DFT results

formula, system, theory, remark, log10[r(nitrided Si)/r(SiO2)] at 150 °C, log10[r(nitrided Si)/r(SiO2)] at 250 °C, log10[r(nitrided Si)/r(SiO2)] at 350 °C
"Si(100)-(2×1), with one NH2 and one H on each dimer, and every NH2 on the same side of the row versus amorphous SiO2 with 4.1 OH per nm²", "initial uptake of HfCl4 with no inhibitor, partial pressure of the precursor: 10 Pa", transition-state theory on HSE06-D3(BJ)//r²SCAN+rVV10 (no better than guessing on published processes), "r2SCAN+rVV10 missed its lab check on sticking probabilities; first steps on ideal surfaces, not a film's selectivity; one patch of a glass that a learned potential made; the slab has a lower form; this approach missed its lab check on selectivity; uptake on nitrided Si is rough", 0.0, -0.1, -0.3